{"formula": "trigonal ordered Cd0.5Hg0.5Te", "sg": "P3m1, trigonal", "xc": "PW91", "elastic stiffness constant C33 [GPa]": 63.07, "elastic stiffness constant C44 [GPa]": 11.14, "isotropic Poisson ratio (VRH)": 0.344, "longitudinal wave speed cL in a polycrystal [km/s]": 2.933, "speed of sound (shear waves, polycrystal) [km/s]": 1.429, "Debye temperature from elastic constants [K]": 145.2}
{"formula": "wurtzite AlP", "sg": "P63mc", "xc": "DFT-PBEsol", "elastic stiffness constant C33 [GPa]": 172.2, "elastic stiffness constant C44 [GPa]": 36.14}
{"formula": "rhombohedral Y4AgHg2Cd intermetallic", "sg": "R-3m, rhombohedral", "xc": "DFT-PBEsol", "elastic stiffness constant C33 [GPa]": 128.9, "elastic stiffness constant C44 [GPa]": 26.33, "isotropic Poisson ratio (VRH)": 0.319, "longitudinal wave speed cL in a polycrystal [km/s]": 3.660, "speed of sound (shear waves, polycrystal) [km/s]": 1.889, "Debye temperature from elastic constants [K]": 217.4}
{"formula": "SnGeSi6", "sg": "R3m", "xc": "PW91", "elastic stiffness constant C33 [GPa]": 156.2, "elastic stiffness constant C44 [GPa]": 47.31, "isotropic Poisson ratio (VRH)": 0.221, "empirical Vickers hardness estimate [GPa]": 7.799, "longitudinal wave speed cL in a polycrystal [km/s]": 6.599, "speed of sound (shear waves, polycrystal) [km/s]": 3.950}